Calculated properties

Within RPBE//r2SCAN+rVV10, the reaction O-Mn(iPr-amd)* + HCOOH → O-Mn(O2CH)* + HiPr-amd (co-reactant's ligand exchange; following O-H* + Mn(iPr-amd)2 → O-Mn(iPr-amd)* + HiPr-amd; the grafted Mn is bonded to one O and one OH of the surface; iPr-amd = N,N'-diisopropylacetamidinato) on α-cristobalite SiO2(101) with 4.9 Q3 silanols (single Si-OH) per nm² (1.63 nm² slab cell) (remark: not checked against measurements) is found to have a precursor-state adsorption energy before reaction (negative = bound) of -0.12 eV, an E(separated products) − E(separated reactants) of -0.75 eV, a best-site reaction energy including product desorption, from separated reactants to separated products (best of the sites found) of -0.65 eV, a reaction energy ΔE, separated reactants → adsorbed products (before desorption) of -1.05 eV and an energy cost of desorbing the gaseous product from the surface of 0.31 eV.
Within transition-state theory on RPBE with PBEsol's prefactor, a single W adatom at a close-packed step on vicinal Rh(100) (remark: the same calculation in r2SCAN+rVV10 missed its lab check on barriers; the adatom is metastable, as it's lower once it enters or rearranges the surface) is found to have a terrace hopping rate per path at 25 °C of 3.9e-15 s⁻¹, a terrace hopping rate per path at 100 °C of 9.5e-10 s⁻¹, a terrace hopping rate per path at 250 °C of 0.0013 s⁻¹ and a terrace hopping rate per path at 400 °C of 3.3 s⁻¹.
Within ωB97M-V/SMD//B3LYP-D4, Si–O bond breaking by H2O in aqueous solution for Si(CF3)(OH)2–OSiH3, a cluster model of a low-k dielectric film or silane monolayer (associative reaction in pure water with 3 more waters included explicitly) (remark: this method missed its lab check) is found to have a ΔGRC relative to isolated reactants (T = 25 °C) of 4.0 kJ mol⁻¹, a ΔG of TS1 for Si-O bond formation at 25 °C with respect to the separate reactants of 20.9 kJ mol⁻¹, a ΔG for forming the first intermediate, an adduct, from the separate reactants at 25 °C of 16.4 kJ mol⁻¹, a relative free energy at 25 °C of the adduct formed as the second intermediate, with the sum of the isolated reactants set to zero of 42.2 kJ mol⁻¹, a G(INT3, adduct) − G(separated reactants) at 25 °C of 36.4 kJ mol⁻¹ and a G_rel of the 4th TS (Si–O bond-breaking step, 25 °C, separated reactants as reference) of 39.4 kJ mol⁻¹.
Within harmonic transition-state theory on RPBE//rev-vdW-DF2, the reaction SiBrI2* → SiI2* + Br* on Si-terminated ZrSi2(021) (axes c < a < b) is found to have a log10 of the forward rate constant in s⁻¹ at 200 °C of 8.8, a log10 of the forward rate constant in s⁻¹ at 300 °C of 9.5, a log10 of the forward rate constant in s⁻¹ at 400 °C of 10.0 and a log10 of the reverse rate constant in s⁻¹ at 300 °C, per site at unit coverages of 1.8.
a free-standing (110) film of 10 cation layers cut from rock salt (Fm-3m) GaN (2×2 cell, with 3 H2O taken up on each face per 50 Å² cell) was studied in one-shot HSE06 on r2SCAN+rVV10 orbitals and geometries (remark: this method missed its lab check; the film's outer layers changed phase; sensitive to the arrangement of H; the k-mesh can miss a band edge), where its IP (bulk VBM, average of both sides) equals 4.29 eV.
Within detailed balance with unit sticking on optB88-vdW//rev-vdW-DF2, SiCl3N(C(CH3)(NCH3))(CH3) adsorbed on NiSi(010) with mixed Ni/Si termination (lattice axes ordered b < a < c) (remark: the same calculation in rev-vdW-DF2 missed its lab check on binding energies; a lower, chelated state may have been missed) is found to have a log10(k_des/s⁻¹) at 200 °C of 1.9, a log10(k_des/s⁻¹) at 300 °C of 5.1 and a log10(k_des/s⁻¹) at 400 °C of 7.3.
the gas-phase dissociative electron attachment e⁻ + TiH(vinyl)3 → TiH(vinyl)2⁻ (rearranged) + C2H3 was studied in B2GP-PLYP-D3(BJ)//ωB97X-D3(BJ) (remark: not checked against measurements), where its thermochemical threshold at 0 K equals 2.47 eV.
Within r2SCAN-D4//ωB97X-D3(BJ), the reactant complex of the gas-phase reaction Mo(cyclo[CH2CHCHCHCHCHCH])(CO)2 + Si(OH)3(Si(OH)3) → Mo(cyclo[CH2CHCHCHCHCHCH])(Si(OH)3)2(CO)2 (singlet; second reactant: a molecular model of an oxygen vacancy, which is an Si-Si bond; surface modeled: silica) (remark: not checked against measurements) is found to have a H(298 K) − ΣH(free reactants, 298 K) of -117.1 kJ mol⁻¹.